When HfZr3Se7S (C2) is calculated with r²SCAN, the electron effective mass m* is 0.23 mₑ.